CdZnTe2(100) (P-4m2) [zincblende (110)] covered by NaMgF3(001) (Pnma) by r2SCAN+rVV10 with HSE06 band edges → valence band lineup (NaMgF3 measured from CdZnTe2) -5.19 eV, conduction band lineup (NaMgF3 measured from CdZnTe2) 2.89 eV
amorphous Ta0.8Sc0.2O2.3 on 4H-SiC by r²SCAN (remark: a learned potential made the glass) → insulator mass density ρ 6.470 g/cm^3, ε_inf (insulator) 3.894